compound & symmetry & case & method & result \\
\hline
V3Fe & Pm-3n & - & HSE06 hybrid DFT & DOS near EF (about ±0.4 eV) 0.539 states/eV per atom \\
TiNbV & P4/nmm & - & HSE06 hybrid DFT & DOS near EF (about ±0.4 eV) 1.006 states/eV per atom \\
Ba2Ga3Al4Ge & P-4m2 & neutral Ga-site vacancy (4-fold site), 40-atom simulation cell & optB88-vdW & DOS near EF (about ±0.4 eV) 0.294 states/eV per atom \\
TiClI2 & Ama2 & neutral Ti-site vacancy, 32-atom simulation cell & rVV10 & DOS near EF (about ±0.4 eV) 0.749 states/eV per atom; spin polarisation near the Fermi level 9.99 %; M_tot per cell 0.574 μ_B; maximum local spin moment 0.321 μ_B \\
Ag3In4Sn & P3m1 & neutral antisite Sn on the Ag sublattice (site 1 of 3), 32-atom simulation cell & DFT (PBEsol) & DOS near EF (about ±0.4 eV) 0.400 states/eV per atom \\
In3AlAs4 & R-3m & Pb atom occupying an In lattice site (site 2 of 2), site fraction 1/12 & HISS & DOS near EF (about ±0.4 eV) 0.363 states/eV per atom \\
TiNbW2N4 & Amm2 & neutral W-site vacancy (site 2 of 2), 24-atom simulation cell & HSE06 hybrid DFT & DOS near EF (about ±0.4 eV) 0.159 states/eV per atom \\
Sr10Si10O & C2/m & - & DFT (PBEsol) & DOS near EF (about ±0.4 eV) 0.326 states/eV per atom \\